Computed values

WC run on Nb2Ta2C3 (#8) finished: density of electronic states g(E) within roughly 0.4 eV on either side of the Fermi level = 0.355 states/eV per atom